DFT results

NbLuBa$_{2}$O$_{6}$ [Fm$\bar{3}$m, no. 225]; r²SCAN (remark: has imaginary modes; without LO-TO splitting); top zone-centre optical mode: 805 cm-1
NiCs$_{2}$P$_{2}$S$_{6}$ [P2$_{1}$/c, no. 14]; r2SCAN+rVV10 (remark: without LO-TO splitting); top zone-centre optical mode: 618 cm-1